DFT results

We ran DFT-PBEsol on Al₂FeSr [Cmcm, no. 63] (remark: not the ground state; without LO-TO splitting) and found that its highest phonon wavenumber at q = 0 (without LO–TO splitting) is 327 cm⁻¹.
We ran vdW-DF-cx on InLaRb₂O₄ [P2/m, no. 10] (remark: without LO-TO splitting) and found that its highest phonon wavenumber at q = 0 (without LO–TO splitting) is 475 cm⁻¹.
We ran SevenNet-l3i5 (machine-learned potential) on TaLaCa₂O₆ [R3̄, no. 148] (remark: without LO-TO splitting) and found that its highest phonon wavenumber at q = 0 (without LO–TO splitting) is 726 cm⁻¹.
When Sn4Zr4CN [C2/m] is calculated with PET-OMat-S (machine-learned potential) (remark: without LO-TO splitting), the highest phonon wavenumber at q = 0 (without LO–TO splitting) is 405 cm⁻¹.
We ran MACE-MPA-0 (machine-learned potential) on Zr₂NbN [Immm, no. 71] (remark: without LO-TO splitting) and found that its highest phonon wavenumber at q = 0 (without LO–TO splitting) is 537 cm⁻¹.
When CaO₆Br₂ [C2/c, no. 15] is calculated with SevenNet-0 (machine-learned potential) (remark: without LO-TO splitting), the highest phonon wavenumber at q = 0 (without LO–TO splitting) is 774 cm⁻¹.
When In₂ZnMg [R3̄m, no. 166] is calculated with DFT-PBEsol (remark: without LO-TO splitting), the highest phonon wavenumber at q = 0 (without LO–TO splitting) is 234 cm⁻¹.
We ran DFT-PBEsol on NbCu [Pm3̄m, no. 221] (remark: without LO-TO splitting) and found that its highest phonon wavenumber at q = 0 (without LO–TO splitting) is 163 cm⁻¹.
We ran MACE-MPA-0 (machine-learned potential) on MnAu3 [I4/mmm] (remark: not the ground state; without LO-TO splitting) and found that its highest phonon wavenumber at q = 0 (without LO–TO splitting) is 150 cm⁻¹.
When MnPd2Ga [I4/mmm] is calculated with DFT-PBEsol (remark: without LO-TO splitting), the highest phonon wavenumber at q = 0 (without LO–TO splitting) is 229 cm⁻¹.
We ran DFT-PBEsol on CrZr₂HfC₄ [C2/m, no. 12] (remark: without LO-TO splitting) and found that its highest phonon wavenumber at q = 0 (without LO–TO splitting) is 702 cm⁻¹.
When BiFe₂LaO₆ [R3̄, no. 148] is calculated with PET-OMat-S (machine-learned potential) (remark: not the ground state; without LO-TO splitting), the highest phonon wavenumber at q = 0 (without LO–TO splitting) is 573 cm⁻¹.
We ran BLYP on AlB2-type tungsten diboride (remark: without LO-TO splitting) and found that its highest phonon wavenumber at q = 0 (without LO–TO splitting) is 794 cm⁻¹.
When TiPbBa₂O₆ [Fm3̄m, no. 225] is calculated with DFT-PBEsol (remark: without LO-TO splitting), the highest phonon wavenumber at q = 0 (without LO–TO splitting) is 733 cm⁻¹.
We ran PET-OMAD-S (machine-learned potential) on Bi₂Al₄GaInSb₄ [Cm, no. 8] (remark: without LO-TO splitting) and found that its highest phonon wavenumber at q = 0 (without LO–TO splitting) is 313 cm⁻¹.
We ran GAM on Pb₃Si₃N₈ [P6̄, no. 174] (remark: without LO-TO splitting) and found that its highest phonon wavenumber at q = 0 (without LO–TO splitting) is 868 cm⁻¹.
We ran DFT-PBEsol on GaAl [R3̄m, no. 166] (-0.5% biaxial strain in the (0001) plane) (remark: doubtful: the k-mesh, or the interpolation on it, may be too coarse; without LO-TO splitting) and found that its highest phonon wavenumber at q = 0 (without LO–TO splitting) is 262 cm⁻¹.
When GaInFe₄N₂ [P6̄m2, no. 187] is calculated with MACE-MPA-0 (machine-learned potential) (remark: without LO-TO splitting), the highest phonon wavenumber at q = 0 (without LO–TO splitting) is 383 cm⁻¹.
When Pt3Mg [I4/mmm] is calculated with DFT-PBEsol (remark: without LO-TO splitting), the highest phonon wavenumber at q = 0 (without LO–TO splitting) is 287 cm⁻¹.
When CuCo₄Ti₃ [R3̄m, no. 166] is calculated with DFT-PBEsol (remark: without LO-TO splitting), the highest phonon wavenumber at q = 0 (without LO–TO splitting) is 305 cm⁻¹.
We ran DFT-PBEsol on BiFe₅Se₄ [Immm, no. 71] (remark: not the ground state; doubtful: it relaxed to a cell whose proportions differ from the given one's by over 8%; without LO-TO splitting) and found that its highest phonon wavenumber at q = 0 (without LO–TO splitting) is 304 cm⁻¹.
When Al₄CuAg₂Ni [P3m1, no. 156] is calculated with PET-OMat-S (machine-learned potential) (remark: without LO-TO splitting), the highest phonon wavenumber at q = 0 (without LO–TO splitting) is 317 cm⁻¹.
When Hf2OsAl3 [P63/mmc] is calculated with DFT-PBEsol (remark: without LO-TO splitting), the highest phonon wavenumber at q = 0 (without LO–TO splitting) is 512 cm⁻¹.
When Mn₂Ag₂NiO₆ [R3, no. 146] is calculated with SevenNet-0 (machine-learned potential) (remark: without LO-TO splitting), the highest phonon wavenumber at q = 0 (without LO–TO splitting) is 560 cm⁻¹.